crystal, symmetry, theory, remark, ΔH_f [eV atom⁻¹]
Pb5S2Te3, R-3m, r²SCAN, -, -0.56
GaAlPd5Ca, Cmcm, PET-OMat-S (machine-learned potential), -, -0.74
Al2Co5Ti3, P4/mmm, PBEsol, -, -0.50
TiHfPb2O6, P4/mmm, PBEsol, -, -2.50
Zr3SiO, Cmcm, LDA, doubtful: it includes the strain energy of another functional's geometry, -1.76
InHg2AuS4, Cm, HSE06, doubtful: it includes the strain energy of another functional's geometry, -0.28
Mg4BeS5, R3m, r²SCAN, -, -1.50
InAl3As2Bi2, P3m1, PET-MAD-S 1.6 (machine-learned potential), -, -0.20
B20 RuGe, P213, PBEsol, -, -0.33
GaNiPd2, P4/mmm, MS-B86bl, -, -0.43
W3TaTe8, P-6m2, r2SCAN+rVV10, -, -0.15
Co3Re, P6_3/mmc, RPA@r2SCAN, doubtful: it includes the strain energy of another functional's geometry, 0.10
CuV5, P4/mmm, HSE06, -, 0.08
AgZrP2, P4/nmm, r²SCAN, -, -0.68
Cs2CaMn2Te4, C2/m, PET-OMat-S (machine-learned potential), not the ground state, -0.87
Al4Se4BrClI2, P1, PET-OMAD-S (machine-learned potential), doubtful: it includes the strain energy of another functional's geometry, -0.94
PtSeTe, C2/m, rVV10, -, -0.32
TaBiO4, I4_1/amd, r²SCAN, -, -2.27
InGa5P2Sb4, P3m1, N12, -, -0.11
Zr5HfSe6, P-62m, r2SCAN+D3(BJ), -, -1.18
CoV5, Cmmm, PBEsol, -, -0.11
FeCuBr2I2, C2, r2SCAN+rVV10, doubtful: it includes the strain energy of another functional's geometry, -0.66
MgLi2I4, P-1, HSE06, -, -1.31
CaCuRbS2, Cmme, r²SCAN, -, -1.37